SevenNet-0 (machine-learned potential) gives Sr2FePtSn6 (Amm2) a frequency of the highest optical mode at Γ in the computed cell of 232.4 cm⁻¹ and a mixing energy relative to SrFeSn3 and SrPtSn3 in the I4mm structure of 0.545 meV atom⁻¹.
MS-B86bl predicts that the point defect Li_Cu in tetragonal Ru2NiCu (#123) (1 out of 9) (remark: doubtful: it includes the strain energy of another functional's geometry) has an energy of substitution of 0.06 eV.
r2SCAN+SOC predicts that layered LiMoO2 (#166) has a DOS within ~0.4 eV of EF of 0.250 states/eV per atom.
r2SCAN+rVV10 gives Ni3Sb4O6F6 (I-43m) (remark: not the ground state) a theoretical widest gap in the density of states around EF of 2.394 eV and a theoretical highest occupied to lowest unoccupied eigenvalue gap of 2.394 eV.